DFT results

Ni(iPr-dad)2/purge/SiH₃CH₃/purge thermal ALD sequence for NiSi₂ on NiSi₂(111) (Si termination), doses: 10 Pa for 2 s then 100 Pa for 10 s, with 5 s purges, iPr-dad: 1,4-diisopropyl-1,4-diazabutadiene; a mean-field microkinetic model on rev-vdW-DF2 (worse than guessing on published processes) (remark: this model missed its lab check; growth from the precursor alone may be false; the model has no sink for the precursor's carbon, so any that stays limits growth; saturation is unsure, as dense layers rebuild the surface; no growth of NiSi2, with solid C favoured; that may be false, as this functional puts deposition too far uphill); net areal density of Ni atoms added per cycle at 200 °C: 0.00 atoms/nm²; net areal density of Si atoms added per cycle at 200 °C: 0.00 atoms/nm²
thermal ALD of NiSi on Ni/Si-terminated NiSi(111) from Ni(tmeda)Cl2, then SiCl4, then H2, doses: 10 Pa for 2 s then 100 Pa for 10 s then 100 Pa for 10 s, with 5 s purges, tmeda: tetramethylethylenediamine; a mean-field microkinetic model on r2SCAN+rVV10//rev-vdW-DF2 (worse than guessing on published processes) (remark: this model missed its lab check; growth from the precursor alone may be false; the model has no sink for the precursor's carbon, so any that stays limits growth; some by-products' volatility is assumed; the precursor may be bound too weakly, as this method favours another spin; no growth of NiSi; that may be false, as this functional puts deposition too far uphill; not yet steady); net areal density of Ni atoms added per cycle at 200 °C: 0.052 atoms/nm²; net areal density of Si atoms added per cycle at 200 °C: 0.00 atoms/nm²; net areal density of Ni atoms added per cycle at 300 °C: 0.051 atoms/nm²; net areal density of Si atoms added per cycle at 300 °C: 0.00 atoms/nm²; net areal density of Ni atoms added per cycle at 400 °C: 0.021 atoms/nm²; net areal density of Si atoms added per cycle at 400 °C: 0.00 atoms/nm²